{"compound": "Al3Ag", "space_group": "Pm-3m", "method": "r²SCAN+rVV10", "mass density [g/cc]": 4.79, "cohesive energy [eV/atom]": 3.52, "D(E_F) [per eV per atom]": 0.318}
{"compound": "W2Pr3Li3O12 garnet", "method": "DFT-r2SCAN", "mass density [g/cc]": 6.72, "energy above the convex hull of competing phases [meV/atom]": -21}
{"compound": "Zr2VW2ReO16", "space_group": "P1", "method": "r²SCAN+rVV10", "mass density [g/cc]": 6.20, "energy above the convex hull of competing phases [meV/atom]": 21, "cohesive energy [eV/atom]": 6.57}
{"compound": "Bi2Zr", "space_group": "Pnnm", "method": "r²SCAN+rVV10", "mass density [g/cc]": 10.47, "energy above the convex hull of competing phases [meV/atom]": -29, "cohesive energy [eV/atom]": 4.05, "D(E_F) [per eV per atom]": 0.21}